Computed values

According to MS-B86bl, Ca2Mg2TaNbN6 (P1) (superlattice with 2/2 periodicity) has a hole effective mass m_h* harmonically averaged over directions of 0.583 m0.
According to PBEsol, M-fergusonite LuNbO4 has a hole effective mass m_h* harmonically averaged over directions of 1.740 m0.
According to TASK, SnPbO2 (Pmn21) (superlattice with 2/2 periodicity) has a hole effective mass m_h* harmonically averaged over directions of 1.268 m0.
At the PBEsol level, Pb2Sn4S4TeSe (Cm) (superlattice with 1/1 periodicity) shows a hole effective mass m_h* harmonically averaged over directions of 0.201 m0.
According to r2SCAN, ordered Cd0.5Zn0.5S (R3m) has a hole effective mass m_h* harmonically averaged over directions of 0.409 m0.
According to MS2, ZrTiGe2O8 (I-4m2) (superlattice with 1/1 periodicity) (remark: doubtful) has a hole effective mass m_h* harmonically averaged over directions of 2.275 m0.
According to GFN1-xTB (tight binding), beta-SiC has a hole effective mass m_h* harmonically averaged over directions of 0.725 m0. Experiment gives it a hole mass of 0.45 m_e (3C).
According to PBEsol, HfTiFe3As2 (R3m) (superlattice with 1/1 periodicity) has a hole effective mass m_h* harmonically averaged over directions of 0.501 m0.
According to r2SCAN, Sr2CeZrN4 (P2/c) (superlattice with 2/2 periodicity) has a hole effective mass m_h* harmonically averaged over directions of 0.738 m0.
At the PBEsol level, RbAgC2 (P42/mmc) (remark: doubtful) shows a hole effective mass m_h* harmonically averaged over directions of 1.084 m0.
According to HSE06, Na4SiGeO6 (Cm) (superlattice with 2/2 periodicity) (remark: doubtful) has a hole effective mass m_h* harmonically averaged over directions of 5.047 m0.
According to HLE17, PbFCl-type LaSeF has a hole effective mass m_h* harmonically averaged over directions of 1.616 m0.